- the reaction CH2CC* → CHCC* + H* on Co/Si-terminated CoSi(100): optB88-vdW//rev-vdW-DF2 (remark: not checked against measurements) reaction energy with each species adsorbed separately 0.18 eV
- reaction Ir(cod)* → Ir(cyclo[CCH2CH2CHCHCH2CH2CH])* + H* on Ir(111), cod: 1,5-cyclooctadiene: r2SCAN+rVV10//rev-vdW-DF2 (remark: this method puts whole depositions too far uphill) reaction energy with each species adsorbed separately -0.32 eV
- amorphous HfO2 with 6.7×10¹⁴ OH/cm², reaction [CH3O3S]* + HfCp(NMe2)3 → NMe2* + [CH3O3S]Hf(C5H5)(NMe2)2* (HfCp(NMe2)3 = (cyclopentadienyl)tris(dimethylamido)hafnium) at a full inhibitor layer of methanesulfonic acid (bound by MeSO3H + OH* → CH3SO3* + H2O; 4.2 per nm²), less one molecule per cell,, 1.19 nm² cell: HSE06-D3(BJ)//r2SCAN+rVV10 (remark: not checked against measurements; one patch of a glass that a learned potential made; the reference layer relaxed to a lower form) ΔEr for forming the adsorbed products from the non-interacting reactants -0.57 eV
- clean (110) facet of Mo, reaction MoCp2H2 → MoH(C5H5)2* + H* (MoCp2H2 = bis(cyclopentadienyl)dihydridomolybdenum) at a full inhibitor layer of bis(dimethylamino)dimethylsilane (bound by SiMe2(NMe2)2 → SiC6H17N2* + ½ H2; 2.0 per nm²), 1.54 nm² cell: r2SCAN+rVV10 (remark: not checked against measurements; other bonds change too; the inhibitors move aside, over an unknown barrier) ΔEr for forming the adsorbed products from the non-interacting reactants -1.47 eV
- the reaction SiCl2CH3* → SiClCH3* + Cl* on Ru/Si-terminated CsCl-type RuSi(110): optB88-vdW//rev-vdW-DF2 (remark: not checked against measurements) reaction energy with each species adsorbed separately 0.54 eV
- bare W(110), reaction [CH2O]* + Mo(NtBu)2(NMe2)2 → NMe2* + [CH2O]Mo(NtBu)2(NMe2)* (Mo(NtBu)2(NMe2)2 = bis(tert-butylimido)bis(dimethylamido)molybdenum) at a full inhibitor layer of trimethoxy(propyl)silane (bound by Si(nPr)(OMe)3 → SiC5H13O2* + CH2O* + ½ H2; 2.0 per nm²), 1.48 nm² cell: r2SCAN+rVV10 (remark: not checked against measurements) ΔEr for forming the adsorbed products from the non-interacting reactants 1.04 eV
- Si(100)-(2×1), with one H on each dimer atom, reaction Hf(NEtMe)4 → Hf(NEtMe)3* + NEtMe* (opening one of the surface's Si-Si bonds; Hf(NEtMe)4 = tetrakis(ethylmethylamido)hafnium), 1.18 nm² cell: HSE06-D3(BJ)//r2SCAN+rVV10 (remark: not checked against measurements) adsorbed-product state energy with respect to the isolated reactants (with annealing of the surface) -0.50 eV
- CH2C(N)CH2O(ads) → CH2C(N)CHO(ads) + H(ads) on the Cu(111) surface: rev-vdW-DF2 (remark: not checked against measurements) reaction energy with each species adsorbed separately 0.03 eV
- (100)-(2×1) Si0.5Ge0.5 with one F on each dimer atom, etch step (*Si)2GeF2 + H(g) → (*Si)GeHF2 + *Si• (H• breaking the Ge-Si back bond, from the Ge side; once the site has reacted with 1 F2), at a site where one Ge atom starts bonded to F at 1.72, F at 1.77, Si at 2.39, Si at 2.40 Å, 1.22 nm² cell: HSE06-D3(BJ)//r2SCAN+rVV10 (remark: not checked against measurements; one random arrangement of the alloy) energy of reaction, separated reactants to product -1.12 eV
- (CH3)2NNH2* → N(CH3)2* + NH2* on the N-terminated ε-TaN(10-11) surface: optB88-vdW//rev-vdW-DF2 (remark: not checked against measurements) reaction energy with each species adsorbed separately -3.35 eV
- SiOCH model surface of methylated a-SiO2 (2.8 Si-CH3/nm², 1.4 OH/nm²), reaction O-H* + SiH(NMe2)3 → O-SiH(NMe2)2* + HNMe2 (SiH(NMe2)3 = tris(dimethylamino)silane), 1.45 nm² cell: ωB97M-V//r2SCAN+rVV10 (remark: not checked against measurements; one patch of a glass that a learned potential made; the gaseous product is hardly bound there; the slab may have a lower form) ΔEr for forming the adsorbed products from the non-interacting reactants -0.72 eV
- reaction Ru(dmbd)(CO)3* + O* → Ru(CO)3* + CH3C(CH2)C(CH3)CH2O* on Ru(10-15), dmbd: 2,3-dimethylbutadiene: optB88-vdW//rev-vdW-DF2 (remark: this method puts whole depositions too far uphill) reaction energy with each species adsorbed separately -0.60 eV